Formula & Symmetry & Method & Calculated band gap [eV] \\
\hline
Co$_{2}$ZnGe & P4/mmm, tetragonal & HISS & 0.00 \\